## MgMn2ZnGe2 (P4mm)
DFT-r2SCAN results
volume per atom: 16.6 Å3/atom

## TeSe2 (C2)
r2SCAN+rVV10 results
calculated minimum direct energy gap: 0.84 eV

## NaTi2VO6 (C2/m), element: Na
r2SCAN+U results
average Na binding energy: 2.51 eV per atom
average potential vs. Na metal for complete Na removal: 2.51 V
relative volume increase over the lattice with all sodium extracted: 3.8 %
energy of the fully Na-extracted structure relative to competing phases: 56 meV atom⁻¹
max. strain at 100% Na removal: 2.1 %

## Ti3Fe3C (P4/nmm)
DFT-r2SCAN results
largest atom-resolved magnetic moment: 2.65 μ_B
saturation magnetic polarisation Js: 0.52 T
magnitude of the spin polarisation of the Fermi-level density of states: 30 %
energy gain of the FM state over the most stable alternative spin configuration: 16 meV per magnetic atom